Calculated properties

We ran r²SCAN on siderite (FeCO3) in R-3c (+3% uniaxial strain along [1-100]) and found that its unit cell dimension a is 4.787 Å, its lattice parameter c is 15.10 Å, its ρ_calc is 3.958 g/cm3, its ⟨dNN⟩ is 1.448 Å, its shortest O nearest-neighbour distance is 1.283 Å and its maximum first-shell bond length around oxygen is 1.297 Å. As measured, unstrained FeCO3 (siderite, R-3c) has a = 4.69, c = 15.42 Å (powder, natural mineral in iron ore, XRD Rietveld refinement) and a density of 3.96 g/cm³ (specific gravity). When orthorhombic Ti2CoNiGe2 (titanium cobalt nickel germanide) in Pmn21, #31 ((001) biaxial strain, ε = +2.4%) is calculated with GGA-PBE, the unit cell dimension a is 3.856 Å, the unit-cell parameter b is 6.405 Å, the lattice parameter c is 6.968 Å, the ρ_calc is 6.921 g/cm3, the ⟨dNN⟩ is 2.470 Å and the shortest Co nearest-neighbour distance is 2.379 Å. We ran GGA-PBEsol on Co2NiCu2Al5 in P4mm (+1.5% biaxial strain in the (001) plane) and found that its unit cell dimension a is 2.898 Å, its lattice parameter c is 14.46 Å, its ρ_calc is 5.996 g/cm3, its ⟨dNN⟩ is 2.486 Å, its shortest Cu nearest-neighbour distance is 2.559 Å and its maximum first-shell bond length around copper is 2.942 Å. When Fe7Co3Pd3Ni in P4mm is calculated with GGA-PBE, the unit cell dimension a is 2.728 Å, the lattice parameter c is 23.51 Å, the ρ_calc is 8.973 g/cm3, the ⟨dNN⟩ is 2.536 Å, the shortest Pd nearest-neighbour distance is 2.684 Å and the maximum first-shell bond length around palladium is 2.728 Å. We ran GGA-PBEsol on tetragonal GaAlP2 (gallium aluminum phosphide) in P-4m2, #115 ((110) biaxial strain, ε = +2.4%) and found that its unit cell dimension a is 3.861 Å, its lattice parameter c is 5.581 Å, its ρ_calc is 3.171 g/cm3, its ⟨dNN⟩ is 2.381 Å, its shortest Al nearest-neighbour distance is 2.384 Å and its maximum first-shell bond length around aluminum is 2.384 Å. When RuPtNi2Al8 in C2 is calculated with GGA-PBE, the unit cell dimension a is 7.857 Å, the unit-cell parameter b is 5.979 Å, the lattice parameter c is 7.867 Å, the ρ_calc is 5.706 g/cm3, the ⟨dNN⟩ is 2.532 Å and the lattice angle β of the conventional cell is 97.59 °. When trigonal Li3CuCr2F12 (lithium copper chromium fluoride) in P-3, #147 is calculated with PBE+U, the unit cell dimension a is 5.051 Å and the lattice parameter c is 8.942 Å. When monoclinic MgCdSn2O6 (magnesium cadmium tin oxide) in Cm, #8 (-2% [100] uniaxial strain) is calculated with GGA-PBE, the unit cell dimension a is 11.58 Å, the unit-cell parameter b is 3.273 Å, the lattice parameter c is 7.461 Å, the ρ_calc is 5.756 g/cm3, the ⟨dNN⟩ is 2.053 Å and the shortest O nearest-neighbour distance is 1.997 Å. We ran GGA-PBEsol on monoclinic NaOH in P21/m and found that its unit cell dimension a is 3.416 Å, its unit-cell parameter b is 3.380 Å, its lattice parameter c is 5.691 Å, its ρ_calc is 2.113 g/cm3, its ⟨dNN⟩ is 1.427 Å and its lattice angle β of the conventional cell is 106.9 °. In the lab, NaOH (Cmcm) shows a density of 2.03 g/cm³. When tetragonal Zr3GeO8 in I-42m, #121 ((001) biaxial strain, ε = -0.8%) is calculated with GGA-PBE, the unit cell dimension a is 5.001 Å, the lattice parameter c is 10.63 Å, the ρ_calc is 5.921 g/cm3, the ⟨dNN⟩ is 1.952 Å, the shortest Zr nearest-neighbour distance is 2.044 Å and the maximum first-shell bond length around zirconium is 2.222 Å. Measurements on unstrained Zr3GeO8 (I-42m) find a = 5.005, c = 10.55 Å (neutron diffraction). We ran rev-vdW-DF2 on trigonal Pb2SnI6 (lead tin iodide) in P3m1, #156 ((0001) biaxial strain, ε = +3%) and found that its unit cell dimension a is 4.674 Å, its lattice parameter c is 20.51 Å, its ρ_calc is 5.541 g/cm3, its ⟨dNN⟩ is 3.254 Å, its shortest Sn nearest-neighbour distance is 3.232 Å and its maximum first-shell bond length around tin is 3.232 Å. When trigonal W2Mo2SeTe7 in P3m1, #156 ((0001) biaxial strain, ε = +2%) is calculated with rev-vdW-DF2, the unit cell dimension a is 3.587 Å, the lattice parameter c is 27.70 Å, the ρ_calc is 8.240 g/cm3, the ⟨dNN⟩ is 2.723 Å, the shortest W nearest-neighbour distance is 2.600 Å and the maximum first-shell bond length around tungsten is 2.758 Å. When W2MoO9 in Cmmm is calculated with GGA-PBE, the unit cell dimension a is 5.415 Å, the unit-cell parameter b is 16.24 Å, the lattice parameter c is 3.828 Å, the ρ_calc is 5.995 g/cm3, the ⟨dNN⟩ is 1.912 Å and the shortest O nearest-neighbour distance is 1.907 Å. When trigonal GaAlN2 (gallium aluminum nitride) in P3m1, #156 ((0001) biaxial strain, ε = -1.2%) is calculated with GGA-PBE, the unit cell dimension a is 3.134 Å, the lattice parameter c is 20.68 Å, the ρ_calc is 4.710 g/cm3, the ⟨dNN⟩ is 1.914 Å, the shortest Ga nearest-neighbour distance is 1.934 Å and the maximum first-shell bond length around gallium is 1.981 Å. When rhombohedral Cd2SSe in R3m, #160 (ordered R3m structure with 50% unlike-atom pairs) is calculated with GGA-PBE, the unit cell dimension a is 4.288 Å, the lattice parameter c is 84.16 Å, the ρ_calc is 4.995 g/cm3 and the ⟨dNN⟩ is 2.598 Å. We ran GGA-PBE on rhombohedral NaLiTaNbO6 in R3, #146 ((0001) biaxial strain, ε = +2.4%) and found that its unit cell dimension a is 5.518 Å, its lattice parameter c is 13.77 Å, its ρ_calc is 5.483 g/cm3, its ⟨dNN⟩ is 1.993 Å, its shortest Li nearest-neighbour distance is 2.211 Å and its maximum first-shell bond length around lithium is 2.392 Å.